According to HSE12s, a two-dimensional (2D) nanosheet of WMo2S5Te (Cm) (1 ML) has a theoretical min. direct gap of 1.938 eV.
At the HSE12 level, Cu2HgGeSe2Te2 (Fmm2) (remark: doubtful) shows a theoretical min. direct gap of 0.574 eV.
According to HISS, a sheet of H3CdSI3 (P1) (4 layers) has a theoretical min. direct gap of 2.309 eV and a direction-averaged hole mass m_h (harmonic mean) of 1.451 m0.
According to HSE06, a BeHg4Te5(010) slab (Cm) (slab thickness = 4.5 Å) has a theoretical min. direct gap of 2.191 eV.
According to PBEsol, the (100) surface of AcZnAsO (P4/nmm) (8.3 Å film) has a theoretical min. direct gap of 0.983 eV.
According to rVV10, a ScBiO4(001) slab (P2/c) (slab thickness = 10.6 Å) has a theoretical min. direct gap of 0.759 eV.
At the r2SCAN+D3(BJ)-ATM level, a Na2PtS2(010) slab (Immm) (slab thickness = 9.9 Å) (remark: doubtful: the gap is so narrow that the bands may be crossed or inverted) shows a theoretical min. direct gap of 0.586 eV.
According to sX-LDA, a Fr2NaAlCl6(110) slab (Fm-3m) (slab thickness = 7.3 Å) has a theoretical min. direct gap of 4.694 eV.